First-principles data

Task: estimate the DFT (r2SCAN) result for Cs2Ag2F9 (P422).
Answer: net moment 0.00 μB per atom

Q: What does DFT (r2SCAN) give for hexagonal B4C3 (P63/m)?
A: The net moment is 0.00 μB per atom.

Task: estimate the hybrid DFT (HSE06) result for monoclinic lithium metaborate (P21/c).
Answer: net moment 0.00 μB per atom

Q: What does DFT (r2SCAN) give for orthorhombic La-Gd-Au compound LaGdAu (Pnma)?
A: The net moment is 0.00 μB per atom.

Q: What does DFT (r2SCAN) give for half-Heusler MgCuSn?
A: The net moment is 0.00 μB per atom.

Task: estimate the hybrid DFT (HSE06) result for tetragonal calcium magnesium copper arsenide (CaMgCu2As2) (P4/nmm).
Answer: net moment 0.00 μB per atom

Q: What does DFT (r2SCAN) give for Li5CuSbAs (Pmma)?
A: The net moment is 0.00 μB per atom.

Q: What does DFT (r2SCAN) give for Hf2NbRe3 (Ama2)?
A: The net moment is 0.00 μB per atom.

Task: estimate the DFT-PBE result for orthorhombic Cs-K-Nb-Sn compound Cs2KNbSn5 (Cmcm).
Answer: net moment 0.00 μB per atom

Q: What does DFT (r2SCAN) give for Al3BO6 (P-1)?
A: The net moment is 0.00 μB per atom.

Q: What does r2SCAN+rVV10 give for orthorhombic cesium silver titanium telluride (Cs2Ag2TiTe4) (C222)?
A: The net moment is 0.00 μB per atom.

Q: What does DFT-PBEsol give for Cs2TlSb3 (R3m)?
A: The net moment is 0.00 μB per atom.